formula; symmetry; theory; lowest optical phonon at the zone centre (negative if imaginary) [cm⁻¹]
GaAl₃P₃Bi; R3m; MACE-MPA-0 (machine-learned potential); 80.76
YLuSi2O7; C2; MACE-MPA-0 (machine-learned potential); 101.2